DFT results

1. Si(110)–SiO2 interface, mean line of the regular O atoms inside the amorphous SiO2 in a stack: PBEsol ΔSCF on HSE06 geometries (remark: one small model of the interface) XPS binding energy of O 1s from the silicon valence-band edge, calibrated to a single measured peak 532.55 eV
2. Ir(CH2CHCH)(ads) on IrSi(011) (b < a < c setting) with outermost Si layer: optB88-vdW//rev-vdW-DF2 (remark: the same calculation in rev-vdW-DF2 missed its lab check) formation energy referenced to solid Ir and gas-phase CH4 and H2 3.32 eV
3. Ta(NMe2)5 adsorbed on θ-TaN(0001), with a full layer of NH in the places of the next N, coverage 1.12 per nm², intact: r²SCAN+rVV10 (remark: an idealized termination) net atoms-in-molecules (Bader) charge on the adsorbate -0.01 e, Δφ upon adsorption -0.24 eV
4. C in Fd-3m, Co_C center, defect charge +1, conc. 1E20 cm-3, temp. 300 K, relaxation-time approx., w/o free-carrier scattering: HSE06 (partly with r²SCAN force constants) + T-matrix and Boltzmann transport (remark: the same calculation in r2SCAN missed its lab check on dopants that give free carriers; from a small supercell, whose images affect the defect strongly) upper cutoff frequency for 50% of the cumulative phonon thermal conductivity 6.3 THz, phonon mean free path at 50% cumulative thermal conductivity 360 nm
5. 3C-SiC (space group F-43m) doped with 1.8×10²¹ cm⁻³ P occupying 3.7% of the Si sites, periodic dopants in the neutral charge state, lattice vectors of the r2SCAN-relaxed undoped host, spin-orbit effects omitted: HSE06 on r²SCAN geometries (remark: this method missed its lab check) εF − εv 2.881 eV, optical effective mass of electrons m*_opt 0.367 mₑ, unscreened plasma energy ħω_p 2.59 eV
6. reaction Al(acac)(CH3)2* → Al(CH3)2* + acac* on Ru(0001), acac: acetylacetonate: harmonic transition-state theory on rev-vdW-DF2 (remark: this method missed its lab check on barriers; only an estimate, as no saddle converged; further bonds break past the saddle) log₁₀(k_−1/s⁻¹), reverse step, per site with θ = 1 for each reacting adsorbate, T = 300 °C 9.6, log10 of the reaction probability per incident gas molecule at 300 °C 0.0
7. W(110) (clean surface), reaction Hf(NMe2)4 → C8H23HfN4* + H* (by C-H scission; Hf(NMe2)4 = tetrakis(dimethylamido)hafnium) at a full inhibitor layer of trimethoxy(phenyl)silane (bound by SiPh(OMe)3 → SiC9H13O3* + ½ H2; 1.3 per nm²), simulation cell cross-section 1.48 nm²: rev-vdW-DF2//r²SCAN+rVV10 (remark: not checked against measurements) ETS − E(separated reactants) -0.05 eV, energy barrier with respect to the adsorbed state 0.89 eV, shift of the transition-state energy by the inhibitor, inhibited less uninhibited surface, each at its best site 2.99 eV
8. Au in Fm-3m, unsupported nanowire of diameter 0.57 nm with its axis along [100], made, 6 atoms/cell, 300 K, I ∥ wire axis: PBEsol + non-self-consistent spin-orbit coupling on rescaled r²SCAN geometries (remark: not checked against measurements; partly reconstructed from the ideal cut) conductance in the ballistic limit (Fermi energy shifted by -0.2 eV) 3.93 G₀, conductance in the ballistic limit (Fermi energy shifted by -0.1 eV) 3.30 G₀, conductance in the ballistic limit (Fermi energy shifted by +0.1 eV) 3.00 G₀, conductance in the ballistic limit (Fermi energy shifted by +0.2 eV) 3.00 G₀